First-principles data

[HSE06 on r²SCAN geometries] a-InGaZnO₄ (cooling rate 3 K/ps), Zn atom (bonded to 4 O; 3.88 Å from the defect) at an O vacancy holding one H (charge +1; as H on metal; the missing O was bonded to 1 Ga and 3 Zn; nearest metals Ga at 1.8 Å, Zn at 1.9 Å, Zn at 2.9 Å, Zn at 3.1 Å and Ga at 3.3 Å) (remark: such values missed their lab check; a learned potential made the glass; includes a lasting rearrangement of the glass): quadrupole coupling C_Q of ⁶⁷Zn = 19.7 MHz